Task: estimate the r2SCAN result for CsLiTeBr4Cl2 in C2.
Answer: ΔH_f -1.28 eV/atom

Q: What does LDA give for ordered YAs0.2Sb0.8 in I4/mmm (remark: doubtful: it includes the strain energy of another functional's geometry)?
A: The ΔH_f is -1.29 eV/atom.